* clean aluminum (111) surface, ordered monolayer of the phosphonic acid C6H7O3P (R-PO(OH)2 → RPO3* + H2, R = phenyl), surface density 4.84 molecules per nm², 2 in each cell: optB88-vdW on rev-vdW-DF2 geometries (remark: not checked against measurements; noisy by about 0.05 eV) work function of the bare surface 4.23 eV